Computed values

According to r²SCAN+rVV10//rev-vdW-DF2, the elementary step TaI5* → TaI4* + I* on TaSi2(10-12) (Si termination) with N(CH3)2 pre-adsorbed at 3.9 per nm² (supercell area of 1.53 nm²) (remark: the same calculation in rev-vdW-DF2 missed its lab check on clean surfaces' barriers; the surface itself rearranges) has an ETS − E(gas-phase reactant) of -0.70 eV.

At the r²SCAN-D4/SMD//B3LYP-D4 level, aqueous Ga-O scission with HF as the etching species (GaF2(H2O)-OGa(OH)2(H2O) cluster for Ga2O3) (extra explicit waters: 3, etchant: 1 M, path: new group binds to the metal first) (remark: this method missed its lab check; the metal has fewer neighbors than in many solids, so may react far more easily than its film; the metal may hold too few waters; ωB97M-V's barriers on metals are below measured ones; forms with a further bridge, which can be much lower, were left out) shows a Gibbs free energy of activation ΔG‡ at 25 °C for the greatest climb from the reactants or any previously reached minimum of 41.6 kJ/mol and a decadic logarithm of the Eyring–Polanyi rate per bond in s⁻¹ at 25 °C with etchant at 1 mol dm⁻³ of 5.5.

At the binary-encounter-Bethe (BEB) theory on G0W0 levels//ωB97X-D3(BJ) level, gaseous ICN (name: cyanogen iodide) (remark: not checked against measurements) shows a total electron-impact ionization cross section at 12 eV of 0.227 Å², a total electron-impact ionization cross section at 15 eV of 1.20 Å², a total electron-impact ionization cross section at 20 eV of 3.12 Å², a total electron-impact ionization cross section at 30 eV of 5.64 Å², a total electron-impact ionization cross section at 50 eV of 7.57 Å² and a total electron-impact ionization cross section at 70 eV of 7.88 Å².

At the r²SCAN+rVV10 level, a top Ti atom (originally bonded to 5 O) carrying 4 OiPr (the surface has 4 H on its O atoms) on clean (110) facet of rutile-structured TiO2 (1.15 nm² supercell) (remark: a state may be metastable; crowded by its periodic images; sensitive to the slab's thickness) shows a Bader partial charge on the titanium atom of 2.29 e, a total ligand charge from Bader analysis of -2.15 e, a distance the Ti atom is displaced outwards of 3.22 Å, a length of the shortest bond between Ti and a surface atom of 1.91 Å and a number of bonds still linking the Ti atom to the surface of 1.

At the HSE06 hybrid DFT level, the carbon–germanium complex (CN–GeAl) in 2H-AlN (charge -1, spin 1/2, about Cs symmetry, nucleus: N with 3 Al at 1.85 to 1.87 Å and 1 Ge at 2.02 Å, 2.02 Å from the atom with the most spin, mean of 2 alike) (remark: this charge is never the stable one) shows a nitrogen-14 hyperfine interaction tensor eigenvalue closest to zero of 64.1 MHz, a ¹⁴N A-tensor eigenvalue of intermediate magnitude of 64.3 MHz, a principal ¹⁴N hyperfine coupling constant of largest magnitude of 82.5 MHz and a core spin-polarisation contribution to the ¹⁴N Fermi contact term of -5.00 MHz.

According to HSE06-D3(BJ)//r²SCAN+rVV10, the reaction H2O(g) + H* → OH* + H2(g) (exchange with a surface group; the molecule's H atom bonds to the surface group's H atom, and the rest of the molecule stays on the surface) at a surface In atom on otherwise clean (10-10)-oriented InN surface (1.61 nm² supercell) (remark: not checked against measurements) has an activation barrier from the adsorbed state of 0.98 eV, an apparent barrier referenced to separated reactants of 0.11 eV and a reverse barrier from the adsorbed products of 0.36 eV.

At the r²SCAN ΔSCF on HSE06 geometries level, an Al atom (bonded to 3 O at 1.79 to 1.89 Å and 1 Al at 2.73 Å; 1.5 Å from the defect's centre; 2.1 Å into the amorphous Al2O3 from the interface) at an O vacancy (charge 0; 2.6 Å into the amorphous Al2O3 from the interface) in a stack of amorphous Al2O3 on amorphous SiO2 (remark: atoms' shifts narrowly missed their lab check; one small model of the interface; the frozen core made Al's shifts 12% off in test molecules) shows a ΔBE(Al 2p) vs. the interior mean of defect-free amorphous Al2O3 of -0.97 eV.

According to PBE0-D3(BJ)//ωB97X-D3(BJ), the gas-phase reaction Mo(MeCp)(CO)(NO) + Si(OH)(CH3)(OSiH3)2 → MoH(OSi(CH3)(OSiH3)2)(MeCp)(CO)(NO) (second reactant: a molecular model of a silanol beside a methyl; surface modeled: a low-k organosilicate) (remark: not checked against measurements; the path may end in a higher isomer of the product) has an enthalpy change of the reaction at 298 K of -121.1 kJ/mol.

According to RPBE//r²SCAN+rVV10, the reaction Ti(NMe2)4 → Ti(NMe2)3* + NMe2* (dissociative adsorption) on clean monoclinic ZrO2(-111) (cell area 1.33 nm²) (remark: not checked against measurements) has an initial-state adsorption energy ΔE_ads (negative if energetically favourable) of 0.73 eV, an E_rxn of the product vs. separated reactants of 0.58 eV and a reaction energy from separated reactants to product at the most stable site found of -0.25 eV.

At the DD-RSH-CAM level, palladium at the antimony position (PdSb) in stibnite Sb2S3 (Pnma, orthorhombic) (at the 4c position, 5 × S at ⟨d⟩ = 2.70 Å) shows a shortest Pd–S bond length, q = -3 of 2.29 Å and an off-centre displacement of the Pd atom at charge -3 of 1.49 Å.

At the RPBE//rev-vdW-DF2 level, the formation of NH2* and H* from NH3* on the Mo(110) slab with EtCp preadsorbed at a surface density of 2.3 nm⁻² (supercell area of 1.75 nm²) (remark: any barrier to entering the layer is left out) shows an ETS − E(gas-phase reactant) of 0.81 eV.

According to r²SCAN ΔSCF on r²SCAN+rVV10 geometries, a C atom (in C8H21N2Si; bonded to 2 H, N and C; one of 4 alike) of reacted SiH2(NEt2)2 (split into C8H21N2Si (on Co and Si) and H (on Co)) on pristine CoSi2(111) terminated by a complete Si–Co–Si triple layer (at a coverage of 0.91/nm²) (remark: not checked against measurements; other products may be lower) has a core-level C 1s binding-energy shift (relative to C bonded to 2 H, N and C in gaseous SiH2(NEt2)2, after adding the adsorbate-free surface's work function) of 0.07 eV.

According to ωB97X-D3(BJ), the reactant complex of the gas-phase ligand exchange Ti(CH3)2I2 + Al(CH3)3 → Ti(CH3)3I + Al(CH3)2I (singlet) has a S − ΣS(free reactants) at 298 K, 1 bar of -163.4 J/(mol K) and a Σq_Hirshfeld (atoms of reactant 1) of 0.23 e.

According to r2SCAN meta-GGA, substitutional C at a Si site of the coincidence interface joining Si-terminated NiSi2(111) to O-terminated alpha-quartz SiO2(0001) (solute occupying an Si site 0.7 Å from the interface plane, one per 0.88 nm², surface cells matched 7:4, rotated by 19.1°, SiO2 strained 2.4% and 2.4%) (remark: not checked against measurements; an idealized interface, with no sites tried inside the SiO2; the partner has distorted) has a segregation energy from its most stable form, off the lattice sites beside an empty Si site, in bulk NiSi2 (negative if bound) of -2.24 eV.

According to r²SCAN on r²SCAN+rVV10 geometries, a Cl atom (in Cl5Si2; bonded to Si; one of 4 alike) of reacted Si2Cl6 (split into Cl5FSi2 (with F from the slab, on Hf) and Cl (on Hf)) on amorphous HfO2 surface with F at an areal density of 6.7 atoms/nm² (at a coverage of 0.84/nm²) (remark: one small patch, and a learned potential made the glass; the surface is metastable, as it has a lower form; other products may be lower) has a Bader atomic charge q(Cl) in the electronic ground state of -0.72 e, a Bader charge of Cl with the core hole (hole charge included) of 0.02 e, a gain in QTAIM electron population of the adsorbate due to the core hole (exaggerates the charge transfer) of 0.08 and a spread of initial-state Cl 2p3/2 binding-energy shifts over like sites (maximum minus minimum) of 0.19 eV.

At the PBE0-D3(BJ)/SMD//B3LYP-D4 level, the aqueous cleavage of the Mo-O bond of MoO2(OH)-OMoO2OH (a cluster model of MoO3) by HF2⁻ (6 further explicit waters, etchant at 1 mol/L, a path on which the metal first binds the new group) (remark: this method missed its lab check; includes the metal's uptake of water; the metal may hold too few waters; forms with a further bridge, which can be much lower, were left out) shows a free energy of the product complex with respect to the isolated reactants at 25 °C of -34.1 kJ/mol.

According to r²SCAN ΔSCF on r²SCAN+rVV10 geometries, a C atom (bonded to 3 H and Si; one of 2 alike) of intact adsorbed SiMe2Cl2 on bare Ru(0001) slab (at a coverage of 0.99/nm²) (remark: not checked against measurements; at best metastable, as a reacted form is lower) has an initial-state part of the C 1s shift (relative to C bonded to 3 H and Si in gaseous SiMe2Cl2, after adding the adsorbate-free surface's work function) of 1.38 eV.

At the HSE06 hybrid DFT level, the iron–oxygen complex (FeGa–ON) in wurtzite GaN (charge +1, spin 5/2, about Cs symmetry, nucleus: Ga with 4 N at 1.94 to 1.95 Å, 3.2 Å from the atom with the most spin) (remark: the isotropic part lacks core polarization) shows a ⁶⁹Ga A-tensor eigenvalue of least magnitude of 4.10 MHz, a ⁶⁹Ga principal hyperfine coupling constant (second largest in magnitude) of 4.79 MHz and a principal value of A(⁶⁹Ga) with the greatest magnitude of 8.30 MHz.

According to ωB97X-D3(BJ), the gas-phase insertion Si(CH3)3(N(CH3)2) + SiHCl → CH3N(CH3)Si(CH3)2SiHClCH3 has a r(Si···C) in the product (cleaved bond) of 3.55 Å, a BO_Mayer(Si–C) of the broken bond in the product of 0.00, a Si-Si distance (new bond in the product) of 2.34 Å, a Si-Si Mayer bond order (new bond in the product) of 0.89, a Si–C internuclear separation for the product's new bond of 1.87 Å and a Mayer bond index for the Si-C bond formed in the product of 1.13.

At the TASK level, an N vacancy near the interface of amorphous Al2O3 on amorphous Si3N4 (5.2 Å into the amorphous Si3N4 from interface 2, at a site bonded to 3 Si) (remark: one site in one model; a metastable level in HSE06; not converged with the cell's size; the same calculation in HSE06 missed its lab check) shows a (-2/-3) charge transition level above the VBM of amorphous Si3N4 of 1.84 eV.

According to PBEsol on HSE06 geometries, an O vacancy (charge +2; 0.2 Å into the amorphous InGa3Zn2O8 from the interface; nearest its centre are O at 1.9 Å, O at 2.2 Å and Al at 2.2 Å) in a stack of amorphous Al2O3/amorphous InGa3Zn2O8 heterostructure (remark: atoms' shifts narrowly missed their lab check; one small model of the interface; includes a wider rearrangement of the stack) has an initial-state O 1s BE with the defect minus that without it, for one atom 1.9 Å from the defect center of 0.01 eV, an initial-state O 1s BE with the defect minus that without it, for one atom 2.2 Å from the defect center of 0.36 eV, an initial-state Al 2p BE with the defect minus that without it, for one atom 2.2 Å from the defect center of 0.22 eV, an initial-state Al 2p BE with the defect minus that without it, for one atom 2.4 Å from the defect center of 0.20 eV, an initial-state Ga 2p BE with the defect minus that without it, for one atom 2.4 Å from the defect center of 0.34 eV and an initial-state O 1s BE with the defect minus that without it, for one atom 2.5 Å from the defect center of 0.38 eV.

According to binary-encounter-Bethe (BEB) theory on Hartree-Fock orbitals with an ωB97M-V threshold, gaseous B(SiH3)Cl2 (name: dichloro(silyl)borane) (remark: this method missed its lab check) has a maximum total ionisation cross section by electron impact of 11.9 Å².

At the DFT (PBEsol) level, diffusion of the pair of substitutional C and a vacancy on N sites along the Σ3 (111)[1-10] symmetric tilt grain boundary in rock-salt TiN (remark: not checked against measurements) shows a segregation energy referenced to the identical defect in bulk TiN (negative values favor segregation) of -0.12 eV.

According to HSE06 on r²SCAN geometries, Zn2SnO4 (P4122):Ta_Zn 12.5%, 3.1×10²¹ cm⁻³ (ordered array of neutral impurities, 6 nearest-neighbor O, pure host's r2SCAN lattice, local symmetry 1, spin-orbit coupling neglected) (remark: not checked against measurements) has a computed host bandgap before doping of 3.228 eV and a computed gap between occupied and unoccupied bands of the doped supercell at the sampled k-points of 0.433 eV.